compound	symmetry	case	method	remark	result
Ta-Mo compound TaMo7	R-3m	vanadium-on-molybdenum substitution (site 2 of 4), 1/28 substitution	r²SCAN	-	substitution energy -0.3 eV
YPo	Fm-3m	Bi_Po, Bi doping level: 12.5%	BEEF-vdW	-	N(E) within ~0.4 eV of E_F 0.662 states/eV per atom
CeRu2P2 (cerium ruthenium phosphide)	I4/mmm	(100) facet, 4.0 Å slab	HSE06	doubtful: it includes the strain energy of another functional's geometry	specific surface energy 1.7 J/m2
alpha-OsP4	-	(010) facet, 9.3 Å slab	PBEsol	-	VBM depth below vacuum 5.4 eV